First-principles data

LaPd2Si [R-3m] by DFT (PBEsol) => volume 19.6 Å³/atom